Calculated properties

compound, space group, case, theory, remark, result
NbAs (niobium arsenide), I4_1md, "free-standing [110] nanowire (d = 0.8 nm), wire stoichiometry Nb7As7, 14 atoms in the 1D unit cell", RPBE on rescaled r2SCAN geometries, not checked against measurements; partly reconstructed from the ideal cut, "E − E_bulk per atom at 0 K 0.627 eV atom⁻¹; energy relative to bulk, normalised to the nominal surface area (T = 0 K) 1.12 J/m²"
Pt (platinum), Fm-3m, "unsupported 1.13-nm-thick nanosheet with (111) faces, made, 5 monolayers", r2SCAN on rescaled PBEsol geometries, not checked against measurements, "E − E_bulk per atom at 0 K 0.286 eV atom⁻¹; energy relative to bulk, normalised to the nominal surface area (T = 0 K) 1.70 J/m²"
TiSi2 (titanium disilicide), Fddd, "free-standing [010] nanowire (d = 0.44 nm), a < b < c setting, 9 atoms per wire unit cell, composition Ti3Si6", PBEsol on rescaled r2SCAN geometries, not checked against measurements; partly reconstructed from the ideal cut, "E − E_bulk per atom at 0 K 1.622 eV atom⁻¹; energy relative to bulk, normalised to the nominal surface area (T = 0 K) 2.07 J/m²"
Os (osmium), P6_3/mmc, "free-standing [2-1-10] nanowire (d = 1.23 nm), 23-atom repeat unit", RPBE on rescaled r2SCAN geometries, not checked against measurements, "E − E_bulk per atom at 0 K 0.945 eV atom⁻¹; energy relative to bulk, normalised to the nominal surface area (T = 0 K) 3.25 J/m²"
Co, Fm-3m, "free-standing 0.69 nm thick (100) film, 4 atomic layers", r2SCAN on rescaled PBEsol geometries, not checked against measurements, "E − E_bulk per atom at 0 K 0.474 eV atom⁻¹; energy relative to bulk, normalised to the nominal surface area (T = 0 K) 2.46 J/m²"
Ir, Fm-3m, "free-standing 1.78 nm thick (111) film, 8 atomic layers", RPBE on rescaled r2SCAN geometries, not checked against measurements, "E − E_bulk per atom at 0 K 0.211 eV atom⁻¹; energy relative to bulk, normalised to the nominal surface area (T = 0 K) 2.07 J/m²"
Mo2N (dimolybdenum nitride), I4_1/amd, "unsupported 0.75-nm-thick nanosheet with (101) faces, made, 12-layer slab, Mo-terminated on both sides, surface layer 0.94 Å above the next Mo/N layer before relaxation", DFT (r2SCAN), not checked against measurements, "E − E_bulk per atom at 0 K 0.579 eV atom⁻¹; energy relative to bulk, normalised to the nominal surface area (T = 0 K) 2.91 J/m²"
W (tungsten), Im-3m, "free-standing [100] nanowire (d = 0.62 nm), 6-atom repeat unit", RPBE on rescaled r2SCAN geometries, not checked against measurements, "E − E_bulk per atom at 0 K 2.086 eV atom⁻¹; energy relative to bulk, normalised to the nominal surface area (T = 0 K) 3.19 J/m²"
IrAl, Pm-3m, "free-standing 0.64 nm thick (110) film, 3 atomic layers", PBEsol on rescaled r2SCAN geometries, not checked against measurements, "E − E_bulk per atom at 0 K 0.591 eV atom⁻¹; energy relative to bulk, normalised to the nominal surface area (T = 0 K) 2.25 J/m²"
RhAl (rhodium aluminide), Pm-3m, "unsupported 1.94-nm-thick nanosheet with (100) faces, made, 13 atomic layers, symmetric Al termination", PBEsol on rescaled r2SCAN geometries, not checked against measurements, "E − E_bulk per atom (0 K, μ of excess atoms set to that of metallic Al) 0.150 eV atom⁻¹; nominal-area surface energy γ (0 K, excess atoms at the chemical potential of bulk Al metal) 1.77 J/m²"
Rh (rhodium metal), Fm-3m, "unsupported 0.66-nm-thick nanosheet with (111) faces, made, 3 monolayers", RPBE on rescaled r2SCAN geometries, not checked against measurements, "E − E_bulk per atom at 0 K 0.475 eV atom⁻¹; energy relative to bulk, normalised to the nominal surface area (T = 0 K) 1.78 J/m²"
Ta (tantalum metal), Im-3m, "free-standing [111] nanowire (d = 0.57 nm), 4-atom repeat unit", DFT (r2SCAN), "not checked against measurements; partly reconstructed from the ideal cut; magnetic here, unlike the bulk, perhaps spuriously", "E − E_bulk per atom at 0 K 2.352 eV atom⁻¹; energy relative to bulk, normalised to the nominal surface area (T = 0 K) 2.95 J/m²"
MoP (molybdenum phosphide), P-6m2, "unsupported 1.13-nm-thick nanosheet with (11-20) faces, made, 7 monolayers", DFT (r2SCAN), "not checked against measurements; magnetic here, unlike the bulk, perhaps spuriously", "E − E_bulk per atom at 0 K 0.406 eV atom⁻¹; energy relative to bulk, normalised to the nominal surface area (T = 0 K) 2.55 J/m²"
TaN, P-6m2, "free-standing 1.78 nm thick (10-10) film, 14 atomic layers, unlike faces with the top one Ta-terminated", RPBE on rescaled r2SCAN geometries, not checked against measurements, "E − E_bulk per atom at 0 K 0.193 eV atom⁻¹; energy relative to bulk, normalised to the nominal surface area (T = 0 K) 2.51 J/m²"
Ag (elemental silver), Fm-3m, "free-standing [100] nanowire (d = 1.55 nm), 45-atom repeat unit", DFT (r2SCAN), not checked against measurements, "E − E_bulk per atom at 0 K 0.307 eV atom⁻¹; energy relative to bulk, normalised to the nominal surface area (T = 0 K) 1.10 J/m²"
CuAl2 (copper dialuminide), I4/mcm, "unsupported 2.26-nm-thick nanosheet with (110) faces, made, atomic layers: 21, termination: Al on both faces, as-cut spacing to next Al layer: 1.35 Å", PBEsol on rescaled r2SCAN geometries, not checked against measurements, "E − E_bulk per atom (0 K, μ of excess atoms set to that of metallic Al) 0.095 eV atom⁻¹; nominal-area surface energy γ (0 K, excess atoms at the chemical potential of bulk Al metal) 1.19 J/m²"
Mo (molybdenum), Im-3m, "unsupported 0.89-nm-thick nanosheet with (110) faces, made, 4 monolayers", RPBE on rescaled r2SCAN geometries, not checked against measurements, "E − E_bulk per atom at 0 K 0.591 eV atom⁻¹; energy relative to bulk, normalised to the nominal surface area (T = 0 K) 2.66 J/m²"
Al1 Pt1, P2_13, "free-standing [100] nanowire (d = 1.2 nm), wire stoichiometry Al19Pt19, 38 atoms in the 1D unit cell", DFT (r2SCAN), not checked against measurements, "E − E_bulk per atom at 0 K 0.567 eV atom⁻¹; energy relative to bulk, normalised to the nominal surface area (T = 0 K) 1.88 J/m²"
MoSi2, I4/mmm, "free-standing 0.47 nm diameter [110] nanowire, 6 atoms per repeat, as Mo2Si4", PBEsol on rescaled r2SCAN geometries, not checked against measurements; partly reconstructed from the ideal cut, "E − E_bulk per atom at 0 K 1.666 eV atom⁻¹; energy relative to bulk, normalised to the nominal surface area (T = 0 K) 2.38 J/m²"
Ru, P63/mmc, "free-standing 1.22 nm diameter [0001] nanowire, 37 atoms per repeat", RPBE on rescaled r2SCAN geometries, not checked against measurements, "E − E_bulk per atom at 0 K 0.853 eV atom⁻¹; energy relative to bulk, normalised to the nominal surface area (T = 0 K) 3.02 J/m²"
CoSi2, Fm-3m, "free-standing 3.99 nm thick (111) film, 39 atomic layers, both faces Si-terminated and cut 0.77 Å above the next Co layer", DFT (r2SCAN), not checked against measurements, "E − E_bulk per atom at 0 K 0.066 eV atom⁻¹; energy relative to bulk, normalised to the nominal surface area (T = 0 K) 1.70 J/m²"
CoAl (cobalt aluminide), Pm-3m, "free-standing [111] nanowire (d = 1.26 nm), wire stoichiometry Al27Co27, 54 atoms in the 1D unit cell", r2SCAN on rescaled PBEsol geometries, not checked against measurements, "E − E_bulk per atom at 0 K 0.583 eV atom⁻¹; energy relative to bulk, normalised to the nominal surface area (T = 0 K) 2.61 J/m²"
RuAl, Pm-3m, "free-standing 2.95 nm thick (110) film, 14 atomic layers", DFT (r2SCAN), "not checked against measurements; magnetic here, unlike the bulk, perhaps spuriously", "E − E_bulk per atom at 0 K 0.137 eV atom⁻¹; energy relative to bulk, normalised to the nominal surface area (T = 0 K) 2.45 J/m²"
Al (aluminum), Fm-3m, "free-standing [110] nanowire (d = 2.66 nm), 99-atom repeat unit", RPBE on rescaled r2SCAN geometries, not checked against measurements, "E − E_bulk per atom at 0 K 0.132 eV atom⁻¹; energy relative to bulk, normalised to the nominal surface area (T = 0 K) 0.85 J/m²"
Nb (niobium metal), Im-3m, "unsupported 0.23-nm-thick nanosheet with (110) faces, made, number of atomic layers N = 1", PBEsol on rescaled r2SCAN geometries, not checked against measurements, "E − E_bulk per atom at 0 K 2.733 eV atom⁻¹; energy relative to bulk, normalised to the nominal surface area (T = 0 K) 2.87 J/m²"
Al3Sc, Pm-3m, "free-standing 3.07 nm thick (111) film, 13 atomic layers", DFT (r2SCAN), not checked against measurements, "E − E_bulk per atom at 0 K 0.093 eV atom⁻¹; energy relative to bulk, normalised to the nominal surface area (T = 0 K) 1.34 J/m²"
WSi2 (tungsten disilicide), I4/mmm, "unsupported 0.45-nm-thick nanosheet with (110) faces, made, 2 monolayers", DFT (r2SCAN), not checked against measurements, "E − E_bulk per atom at 0 K 0.874 eV atom⁻¹; energy relative to bulk, normalised to the nominal surface area (T = 0 K) 2.37 J/m²"
RuSi (ruthenium monosilicide), Pm-3m, "free-standing [110] nanowire (d = 0.78 nm), wire stoichiometry Ru8Si8, 16 atoms in the 1D unit cell", DFT (r2SCAN), "not checked against measurements; magnetic here, unlike the bulk, perhaps spuriously", "E − E_bulk per atom at 0 K 0.960 eV atom⁻¹; energy relative to bulk, normalised to the nominal surface area (T = 0 K) 2.43 J/m²"
Mo3Si (trimolybdenum silicide), Pm-3n, "free-standing [111] nanowire (d = 0.42 nm), wire stoichiometry Mo6Si2, 8 atoms in the 1D unit cell", PBEsol on rescaled r2SCAN geometries, not checked against measurements; partly reconstructed from the ideal cut, "E − E_bulk per atom at 0 K 2.557 eV atom⁻¹; energy relative to bulk, normalised to the nominal surface area (T = 0 K) 2.97 J/m²"
Pd2Si (palladium silicide), P-62m, "free-standing [2-1-10] nanowire (d = 0.58 nm), wire stoichiometry Pd8Si4, 12 atoms in the 1D unit cell", DFT (r2SCAN), not checked against measurements; partly reconstructed from the ideal cut, "E − E_bulk per atom at 0 K 1.043 eV atom⁻¹; energy relative to bulk, normalised to the nominal surface area (T = 0 K) 1.70 J/m²"
TaSi2 (tantalum disilicide), P6_222, "free-standing [2-1-10] nanowire (d = 0.48 nm), wire stoichiometry Ta2Si4, 6 atoms in the 1D unit cell", PBEsol on rescaled r2SCAN geometries, not checked against measurements; partly reconstructed from the ideal cut, "E − E_bulk per atom at 0 K 1.638 eV atom⁻¹; energy relative to bulk, normalised to the nominal surface area (T = 0 K) 2.19 J/m²"
ZrN, Fm-3m, "free-standing 0.62 nm diameter [111] nanowire, 20 atoms per repeat, as Zr10N10", RPBE on rescaled r2SCAN geometries, not checked against measurements, "E − E_bulk per atom at 0 K 1.095 eV atom⁻¹; energy relative to bulk, normalised to the nominal surface area (T = 0 K) 2.23 J/m²"